Calculated properties

Crystal	Functional	Remark	Index of refraction at 633 nm
a-Sn0.63Ga0.32Zn0.05O1.79	r²SCAN with HSE06's shift	a learned potential made the glass	2.038